Formula, Space group, Case, expt., Method, Result
CaFe2O4-type BaGd₂O₄, -, -, -, PBE+U, lattice parameter a 10.58 angstrom; lattice parameter b 3.536 angstrom; lattice parameter c 12.36 angstrom
ordered Zr₀.₇₅Hf₀.₂₅Se₀.₅Te₁.₅, No. 10, "(010) biaxial strain, ε = +1.2%", -, r²SCAN+rVV10, lattice parameter a 9.606 angstrom; lattice parameter b 3.927 angstrom; lattice parameter c 9.732 angstrom; density ρ 6.223 g/cm³; mean nearest-neighbour distance 2.807 angstrom; minimum distance from Te to its nearest neighbors 2.884 angstrom
ε-TeI₄, -, -, "a = 16.12, c = 11.2 Å (tetragonal, X-ray diffraction), density 5.7 g/cm³ (tetragonal)", r²SCAN+D3(BJ), lattice parameter a 16.99 angstrom; lattice parameter c 11.85 angstrom; density ρ 4.937 g/cm³; mean nearest-neighbour distance 2.870 angstrom; minimum distance from Te to its nearest neighbors 2.771 angstrom; distance from tellurium to the furthest atom in its first coordination sphere 2.788 angstrom
PdPt2NiGe2, P3m1, at 1.5 GPa, -, r²SCAN, lattice parameter a 4.001 angstrom; lattice parameter c 6.465 angstrom; density ρ 12.98 g/cm³; mean nearest-neighbour distance 2.447 angstrom; minimum distance from Ni to its nearest neighbors 2.380 angstrom; distance from nickel to the furthest atom in its first coordination sphere 2.761 angstrom